| Crystal | Symmetry | Case | Functional | Result |
|---|---|---|---|---|
| PbCdS₂ | P3m1 | under 1 GPa | GLLB-SC | effective mass of electrons 0.47 m_e |
| ordered Ga₀.₅Al₀.₅N | P3m1 | under biaxial strain of -1.2% in the (0001) plane | PET-OMat-S (machine-learned potential) | elastic strain energy 4.462 meV atom⁻¹; ⟨σ_∥⟩ (tension positive) -5.443 GPa |